Compound  Symmetry  Case  Functional  Remark  Result
Cu$_2$InGaTe$_4$  #121  (001) biaxial strain, ε = +1%  PET-MAD-S 1.6 (machine-learned potential)  -  volume 29 Å³/atom
In$_3$AlP$_2$Sb$_2$  #156  lattice fixed to that of Ga$_3$AlP$_2$Sb$_2$  r²SCAN  -  lowest optical phonon at the zone centre (negative if imaginary) -27.27 cm⁻¹
SrHfF$_6$  #225  initial space group R$\bar{3}$  r²SCAN  -  formation energy -4.1 eV/atom
Ba$_2$CrNbSO$_5$  #107  -  WC  not the ground state  largest spin moment on one atom 2.660 μB
HfP2O6F2  P-3m1  -  rVV10  doubtful  hole mass (harmonic mean over directions) 2.251 m_e
SnGeSe4  C2/m  -  DFT-LDA  -  calculated band gap 0.0 eV
Hf$_4$PtPd  #123  -1.2% strain applied along the [001] axis  HSE  -  calculated band gap 0.0 eV
Fe$_2$RuCo$_3$Ga$_6$  #12  -  GGA-PBEsol  -  bulk modulus 204 GPa
SrSbBiO6  P312  -  HISS  -  calculated band gap 4.1 eV
TaV2W3C3  P3m1  -  PET-OMat-S (machine-learned potential)  -  bulk modulus 259 GPa
PbCl4  C2/c  at 4.5 GPa  LDA (VWN)  -  calculated band gap 1.2 eV
BaSr  #221  -  MS1  -  density of states within about 0.2 eV of the Fermi level 1.595 states/eV per atom; mean Fermi velocity 2.400 10⁵ m/s
CdZnS$_2$  #26  -  DFT-LDA  -  calculated band gap 1.6 eV
ZrTiS$_4$  #74  -  CAM-B3LYP  -  calculated band gap 3.1 eV
YInI$_4$  #12  -  rVV10  doubtful  electron effective mass 0.86 m_e
Cs3K3Br2ClI3  Cm  -  r²SCAN  -  electron effective mass 0.38 m_e
Ge$_7$C$_9$  #156  -  PET-OMat-S (machine-learned potential)  -  lowest optical phonon at the zone centre (negative if imaginary) 53.31 cm⁻¹
Ru3Mo3N4  P4mm  -  MS0  -  calculated band gap 0.0 eV
MgTe  #166  (0001) biaxial strain, ε = +0.5%  r2SCAN+D3(BJ)  -  strain normal to the (0001) plane -0.279 %
CsClF6  R-3  +1.6% biaxial strain in the (0001) plane  TASK  -  calculated band gap 4.0 eV
MgMnSn  #129  -  DFT-LDA  -  volume 18 Å³/atom
KHCl2  R-3m  on the lattice of TlHCl2  HSE  -  calculated band gap 6.5 eV
Pd2CuSn2  P-3m1  -  GGA-PBEsol  -  bulk modulus 116 GPa
Ba$_2$SrNP  #123  -  PET-MAD-S 1.6+D3(BJ) (machine-learned potential)  -  shear modulus (Hill average) 31.02 GPa; Young's modulus (Hill average) 77.18 GPa; elastic constant C11 107.2 GPa; elastic constant C12 17.08 GPa; elastic constant C13 22.05 GPa; elastic constant C33 115.8 GPa
Pt$_2$S$_3$Te  #156  (0001) in-plane biaxial strain of +3%, no out-of-plane cell relaxation  HSE06+D3(BJ)  doubtful: it relaxed to a cell whose proportions differ from the given one's by over 8%; without LO-TO splitting  highest zone-center phonon 330 cm-1
Pb3Ge5  Amm2  -  GGA-PBEsol  -  bulk modulus 46 GPa
Cs$_2$RbNa$_3$As$_2$  #166  -  r²SCAN  doubtful: the cell and its end members may not have kept one structure  energy of mixing from Cs3Na3As2 and Rb3Na3As2 in the R-3m structure 17.07 meV/atom
Zr$_3$Hf$_2$NbN$_6$  #156  -  MACE-MPA-0 (machine-learned potential)  -  elastic constant C44 150.8 GPa; Poisson's ratio (Hill average) 0.302; longitudinal speed of sound in a polycrystal 6.740 km/s; transverse speed of sound in a polycrystal 3.588 km/s; elastic Debye temperature 523.7 K
Zr$_8$Co$_3$Ni  #89  -  EAM (force field)  -  transverse speed of sound in a polycrystal 2.243 km/s; elastic Debye temperature 286.8 K
Sn2PbSi5  P-42m  -2.25% uniaxial strain along [001]  PET-MAD-S 1.6 (machine-learned potential)  -  energy relative to the unstrained cell 2.524 meV/atom; uniaxial stress, positive in tension -1.361 GPa
CoCu$_5$  #123  +1.5% strain applied along the [001] axis  r²SCAN  -  lattice constant a 2.476 Å; lattice constant c 11.18 Å; density 9.130 g/cm³; mean distance to the nearest neighbour 2.476 Å; shortest distance from Co to its first shell of neighbours 2.476 Å; longest distance from Co to its first shell of neighbours 2.563 Å
ZrAl$_7$  #225  -  GGA-PBEsol  -  shear modulus (Hill average) 39.02 GPa; Young's modulus (Hill average) 102.5 GPa; elastic constant C11 136.9 GPa; elastic constant C12 69.05 GPa; elastic constant C44 42.83 GPa; Poisson's ratio (Hill average) 0.314